When the gas-phase protonolysis TS for Si(OCH3)3(OH) + H2O → Si(OCH3)2(OH)2 + CH3OH (singlet path) is calculated with ωB97X-D3(BJ), the Si···O separation in the bond undergoing cleavage is 1.83 Å, the Mayer bond order of the scissile silicon–oxygen bond is 0.71, the H···O separation in the bond undergoing cleavage is 1.31 Å, the Mayer bond order of the scissile hydrogen–oxygen bond is 0.37, the Si···O separation in the nascent bond is 1.90 Å and the Mayer bond order (MBO) of the Si–O bond being formed is 0.83.
We ran r2SCAN+rVV10 on SF6 adsorbed on bare In0.5Ga0.5As(110) (coverage 0.69 per nm², intact) (remark: the alloy is an ordered stand-in; at best metastable, as a reacted form is lower in r2SCAN+rVV10) and found that its adsorbate net charge from Bader analysis is -0.06 e and its vacuum level shift ΔE_vac due to adsorption is -0.16 eV.
When O interstitial in amorphous In-Ga-O (In:Ga = 3:1) (at a site where it rests at charge 0 as a peroxide ion, with O bonded to In at 2.09 Å, In at 2.23 Å, and O bonded to In at 2.20 Å, In at 2.22 Å) is calculated with HSE06 (remark: a learned potential made the glass; not checked against measurements, and a related check on crystals missed; a single hole may be bound too weakly; one site in one model), the (-1/-2) CTL below the CBM is 1.04 eV and the (-1/-2) CTL above the VBM is 1.17 eV.
We ran PBEsol ΔSCF on r2SCAN+rVV10 geometries on a surface O atom (bonded to 3 Hf, and to Hf of the adsorbate; 2.6 Å below the adsorbate-free surface's top heavy atom) beside the adsorbed product of the step O-H* + O-Hf(NEtMe)3* → (O)2Hf(NEtMe)2* + HNEtMe (earlier: Hf(NEtMe)4 binds at O-H and loses NEtMe as HNEtMe) on amorphous HfO2 with 6.7 OH per nm² (coverage 0.84 per nm²) (remark: its lab check passed, but had no case like this; one small patch, and a learned potential made the glass; the product may have lower forms) and found that its BE(O 1s) relative to E_vac of the surface prior to adsorption (single-line experimental calibration) is 534.98 eV and its O 1s CLS relative to the substrate component is 0.47 eV.
We ran RPBE on r2SCAN geometries on interstitially incorporated Zn in amorphous NbN (relaxed from the largest voids, mean over sites) (remark: not checked against measurements; a learned potential made the glass; an estimate, as the glass settled further at some sites) and found that its E_sol vs. bulk Zn is 1.21 eV.
We ran ωB97X-D3(BJ) on the gas-phase ligand exchange MoCp2Cl2 + Si2H6 → MoHCp2Cl + SiH3SiH2Cl and found that its Mo–Cl bond distance (reacting bond, first reactant) is 2.44 Å, its Mayer bond order of the reacting Mo-Cl bond in the first reactant is 0.91, its Hirshfeld stockholder charge of the first reactant's molybdenum atom is 0.50 e, its d(Si–H) of the reacting bond in the second reactant is 1.49 Å, its Mayer bond order of the second reactant's reacting silicon–hydrogen bond is 0.95 and its Hirshfeld charge of the reacting Si atom in the second reactant is 0.2 e.
We ran r2SCAN + harmonic transition-state theory on DB_In (back bonds to 2 P + 1 O) near the Al2O3/InP interface on the In-terminated (001) face of InP (0.5 Å into the InP from interface 1, the upper cation-terminated (001) face of InP against Al2O3, total charge 0, reaction: In-H → bare In + H on a nearby anion) (remark: one path at one site in one model; only H's modes are counted; no tunnelling; not checked against measurements) and found that its deuterium kinetic isotope effect (kH/kD) on the forward rate constant at 125 °C is 1.8, its deuterium kinetic isotope effect (kH/kD) on the forward rate constant at 400 °C is 1.6, its KIE (kH/kD) of the reverse reaction at 125 °C is 4.5 and its KIE (kH/kD) of the reverse reaction at 400 °C is 2.5.
We ran RPBE on rescaled r2SCAN geometries on the phosphorus interstitial in Mo3Al in Pm-3n, #223 (under 1 bar of P2, if no compound forms) (remark: not checked against measurements) and found that its log₁₀ solubility of P (P/host atomic ratio) at 100 °C is -50.4, its log₁₀ solubility of P (P/host atomic ratio) at 400 °C is -29.9 and its log₁₀ solubility of P (P/host atomic ratio) at 800 °C is -20.4.
When the hydrogen interstitial in zircon (ZrSiO4) (charge -1, C2h symmetry) is calculated with PBEsol at r2SCAN's lattice, the mean separation of the defect's hydrogen atom from 2 neighbouring silicon atoms is 1.622 Å.
We ran r2SCAN on HSE06 geometries on a niobium-on-aluminum substitution in α-alumina (charge 0, spin 1, about C3 symmetry, nucleus: Al with 6 O at 1.84 to 2.00 Å, 3.49 Å from the atom with the most spin, mean of 3 alike) and found that its ²⁷Al quadrupolar coupling constant is -4.78 MHz and its Voronoi atomic spin population ρ is 0.004 electrons.
When a selenium-on-oxygen substitution in monoclinic gallium oxide (on the O site with 3 Ga neighbours at a mean 1.91 Å, net spin 0 μB at charge +4 and 1 μB at charge +3, in a metastable form at charge +4) is calculated with HISS (remark: it has rearranged away from the named sites; a lower electronic state was found; one charge is never the lowest (negative U); the carrier changes its orbital on the way; the host also self-traps holes; such barriers missed their lab check, and real ones can be far lower), the Eb,p (classical, CC diagram, q = +3 before capture) is 0.07 eV and the hole capture barrier from Marcus theory (initial charge state +3) is 0.01 eV.
When an N atom (in C4H12N2Si; bonded to 2 C and Si, and to Ir of the surface) of reacted SiH2(NMe2)2 (split into C4H12N2Si (on Ir) and 2 × H (on Ir)) on bare Ir(111) slab (coverage 0.98 per nm²) is calculated with r2SCAN ΔSCF on r2SCAN+rVV10 geometries (remark: its lab check passed, but had no case like this; other products may be lower), the N 1s core-level binding energy relative to EF (calibrated against one experimental peak) is 398.89 eV.
When (Zn, Hf)-codoped w-AlN with Zn on 16.7% and Hf on 16.7% of cation sites ((0001) film at 0% biaxial strain, one quasi-random Al32Zn8Hf8N48 cell, uniform polarization reversal through the layered hexagonal structure) is calculated with r²SCAN (remark: the same calculation in r2SCAN+rVV10 missed its lab check; real films switch at far lower fields), the intrinsic coercive field for forward switching, from the steepest slope of the energy path is 27.8 MV/cm and the Ec,int from the path's maximum slope, backward direction is 27.7 MV/cm.
We ran r2SCAN+rVV10//rev-vdW-DF2 on the reaction Rh(EtCp)(chd)(g) + 7 NH3(g) → Rh(s) + C6H6(g) + 7 HCN(g) + 25/2 H2(g) (chd: 1,3-cyclohexadiene) (remark: this method missed its lab check, putting depositions too far uphill) and found that its ΔE_rxn (electronic) is 16.97 eV, its reaction free energy ΔG(T = 200 °C, pi = 1 bar for each gas) is 6.04 eV, its reaction free energy ΔG(T = 300 °C, pi = 1 bar for each gas) is 4.37 eV and its reaction free energy ΔG(T = 400 °C, pi = 1 bar for each gas) is 2.66 eV.
When the hydrogen–fluorine complex (H(i)–F(O)) in HZO in Pc, #7 (on the O site with 1 Hf + 2 Zr neighbours at a mean 2.11 Å, net spin 0 μB at charge 0 and 1 μB at charge -1) is calculated with HSE06 (remark: one charge is never the lowest (negative U); such values missed their lab check), the reorganisation energy λ for q = 0, starting at the q = -1 equilibrium geometry is 0.90 eV, the SHR in charge state 0, from the geometry of charge state -1 is 28, the effective mode energy in charge state 0, one-dimensional 0/-1 configuration coordinate is 25 meV and the effective mode energy in charge state -1, one-dimensional 0/-1 configuration coordinate is 25 meV.
We ran r²SCAN on the hydrogen–carbon complex (H(i)–C(O)) in baddeleyite (zirconia) (charge +3, on the O site with 3 Zr at 2.05 to 2.16 Å) and found that its q_Bader(O) for one atom 2.0 Å from the defect center is -1.22 e, its q_Bader(O) for one atom 2.2 Å from the defect center is -1.25 e, its q_Bader(Zr) for one atom 2.3 Å from the defect center is 2.53 e, its q_Bader(O) for one atom 2.5 Å from the defect center is -1.36 e, its q_Bader(O) for one atom 2.6 Å from the defect center is -1.35 e and its q_Bader(O) for one atom 2.7 Å from the defect center is -1.32 e.
We ran PBEsol on HSE06 geometries on the vacancy–boron complex (V(C)–B(C)) in 3C-silicon carbide (3C polytype, charge 0, spin 1/2, about Cs symmetry, nucleus: C with 4 Si at 1.86 to 1.90 Å, 4.83 Å from the atom with the most spin, mean of 2 alike) (remark: not a gapped ground state in this method) and found that its ¹³C Fermi contact term a is 13.5 MHz, its anisotropic ¹³C HFC A_aniso (A∥ = A_iso + 2A_aniso) is 1.75 MHz and its Voronoi atomic spin population ρ is 0.019 electrons.
We ran r2SCAN+rVV10 on single Ca atom on suspended h-BN monolayer containing one Stone-Wales (5-7-7-5) defect (where it lands from below) (remark: this method missed its lab check; the atom heals the defect) and found that its height relative to the layer mid-plane (negative below) is -2.42 Å.
We ran DD-PBE0 on HSE06 geometries on the fluorine–selenium complex (F(i)–Se(Si)) in silicon (charge 0, spin 1/2, about Cs symmetry, nucleus: F with 1 Si at 1.62 Å, part of the defect, 3.13 Å from the atom with the most spin) (remark: probably depends on the cell's size; sensitive to the k-mesh) and found that its a_iso(¹⁹F) is 20.1 MHz, its ¹⁹F dipolar hyperfine coupling T (A∥ = A_iso + 2T) is 4.42 MHz and its Voronoi atomic spin population ρ is 0.015 electrons.
We ran r²SCAN on the •Ga≡N3 defect near the interface of SiO2 on polar-face GaN (0.7 Å into the GaN from interface 1, the Ga face, (0001), of GaN against SiO2, total charge 0, reaction: Ga• + H2 → Ga-H + H) (remark: one path at one site in one model; not checked against measurements) and found that its reaction energy at infinite separation of reactants and products is 1.33 eV.
We ran r2SCAN+rVV10 with HSE06 band edges on interstitial Fe in rhombohedral Bi2Te3 in R-3m (remark: a lower state may be missing; this method missed its lab check on levels) and found that its 0–0 transition energy for hole capture starting from charge state +1 is 0.56 eV, its reorganisation energy λ for hole capture by a centre of charge +1 is 0.09 eV and its PL band width W(300 K) for hole capture by the +1 state is 0.16 eV.
When the aqueous oxidation of the Ge-H bond of Ge(GeH3)(SiH3)2-H (a cluster model of SiGe) by H2O2 (3 further explicit waters, etchant at 1 mol/L, one-step oxidation) is calculated with ωB97M-V/C-PCM//B3LYP-D4 (remark: this method missed its lab check; probably too high, as this functional overestimates saddles with a long O-O bond), the transition-state Gibbs free energy relative to separated reactants, Ge-O and H-O formation, Ge-H and O-O cleavage and H transfer at 25 °C is 169.7 kJ/mol.
We ran r2SCAN+rVV10 on SiMe2(NMe2)2 adsorbed on fluorinated bixbyite Y2O3(111), with 3.1 bridging F per nm² (coverage 0.52 per nm², intact) (remark: not checked against measurements) and found that its E_ads (negative for stable adsorption) is -1.36 eV.
We ran LAK on r2SCAN geometries on a Ga atom (bonded to 4 O; 3.55 Å from the defect) at an O vacancy holding one H (charge +1; as H on metal; the missing O was bonded to 2 Ga and 1 Zn; nearest metals Ga at 1.7 Å, Zn at 2.2 Å, Ga at 2.2 Å, Zn at 2.8 Å and Ga at 3.2 Å) in a-InGaZnO (In:Ga:Zn = 2:3:1) (remark: such values missed their lab check; a learned potential made the glass; includes a lasting rearrangement of the glass) and found that its ⁷¹Ga quadrupole coupling C_Q (eQV_zz/h) is 18.6 MHz.
When InAlP2 (P-4m2) with 3.12% S substitution for P (6.8×10²⁰ cm⁻³) (ordered alloy, periodic array of neutral dopants, at the undoped r2SCAN lattice) is calculated with r²SCAN (remark: not checked against measurements; rough, as the carriers share unlike valleys), the average relative change in lattice parameter for an unconstrained cell is -0.016 %, the c-axis strain εc for an unconstrained cell is 0.310 %, the strain ⊥ c expected on cell optimisation is -0.179 %, the relative change in lattice parameter per unit dopant concentration is -0.24 Å3 and the computed energy gap change attributable purely to doping-induced lattice strain is -0.018 eV.
When gaseous GaCl2(NC4H8) (name: dichloro(pyrrolidino)gallium) is calculated with binary-encounter-Bethe (BEB) theory on Hartree-Fock orbitals with an ωB97M-V threshold (remark: this method missed its lab check), the maximum of the total ionization cross section σ_ion(E) for electron collisions is 20.1 Å².
We ran r²SCAN on an O atom (bonded to 1 In, 1 Ga and 1 Zn; 3.83 Å from the defect) at an O vacancy (charge +2; the missing O was bonded to 2 In and 2 Zn; nearest metals Zn at 2.1 Å, In at 2.2 Å, In at 2.6 Å, Zn at 2.8 Å and Zn at 3.1 Å) in amorphous In-Ga-Zn oxide (In:Ga:Zn = 5:1:6) (remark: not checked against measurements; a learned potential made the glass; without the cell's charged background, about 0.2 eV higher per unit of positive charge; with the core hole its sign may differ) and found that its initial-state O 1s core-level binding energy shift relative to the O average in the defect-free film is -0.28 eV and its change in the atom's initial-state O 1s binding energy on introducing the defect is 0.00 eV.
When sulfur migration along a Σ5 [001](310) symmetric tilt grain boundary of bcc-Mo is calculated with RPBE (remark: the same calculation in r2SCAN missed its lab check), the energy penalty for substitutional occupancy by S relative to its most stable state there is 0.55 eV and the relative energy of the S interstitial or interstitialcy, referenced to the most stable S state there is 0.00 eV.
We ran RPBE//r2SCAN+rVV10 on the reaction O-H* + O-Ti(C5Me5)(OMe)2* → (O)2Ti(C5Me5)(OMe)* + MeOH (later ligand exchange; following O-H* + Ti(C5Me5)(OMe)3 → O-Ti(C5Me5)(OMe)2* + MeOH; the grafted Ti is bonded to one O of the surface) on hydroxylated anatase TiO2(001), with 4.7 terminal OH per nm² (1.28 nm² cell) (remark: r2SCAN+rVV10 missed its lab check on barriers; a lower path may exist) and found that its forward reaction barrier, Ea,fwd is 0.53 eV, its reverse barrier from the adsorbed products is 0.08 eV and its overall barrier height, largest energy difference between any state and a later, higher one, counting desorption is 0.53 eV.
When the reaction Al(acac)I* → Al(acac)* + I* on Al-terminated NiAl(100) (acac: acetylacetonate) is calculated with rev-vdW-DF2 (remark: close to its periodic image, so may depend on the cell's size), the stretched Al-I bond length in the TS geometry (bond breaking) is 3.29 Å, the ν‡ (magnitude of the imaginary frequency, fixed slab) is 22 1/cm, the q_Bader(ads) at the TS is -2.30 e and the zero-point vibrational energy correction to the forward reaction barrier is 0.02 eV.
When NH3-assisted hydrolysis of the Si–N bond in the silicon nitride cluster model Si(NHSiH3)(OH)2-NHSiH3 in aqueous solution (3 further explicit waters, etchant at 1 mol/L, associative path) is calculated with ωB97M-V/C-PCM//B3LYP-D4 (remark: this method missed its lab check; in ωB97M-V/SMD it lies below a neighboring minimum, so is no barrier from that side), the Gibbs energy ΔG of the Si–N bond-breaking transition state TS3 at 25 °C referenced to infinitely separated reactants is 37.6 kJ/mol.
We ran HSE06 on a sulfur-on-oxygen substitution in α-quartz germanium dioxide in P3121, #152 (in its lowest form at each charge) (remark: not checked against measurements) and found that its algebraically smallest eigenvalue of Pij, the elastic dipole tensor, in the 0 charge state (positive if the crystal expands) is 1.9 eV, its second-largest principal component of the elastic dipole tensor for charge state 0 (positive if the defect expands the lattice) is 2.9 eV and its largest eigenvalue of the defect force-dipole tensor at charge 0 (positive when the defect expands the lattice) is 7.6 eV.